{"compound": "clean GaN (11-20) facet", "system": "neutral Y atom on Ga's site, surface supercell of 1.14 nm²", "method": "r2SCAN+rVV10", "average bond length between Y in the outermost atomic layer and its host neighbors [Å]": 2.18, "average bond distance ⟨r⟩ to the surrounding host atoms for Y in the second atomic plane [Å]": 2.21, "mean distance from Y in the third atomic layer to its bonded host neighbours [Å]": 2.20, "average bond length between Y and its host neighbors in the fourth atomic layer [Å]": 2.19, "fifth-layer mean Y–host bond length [Å]": 2.19}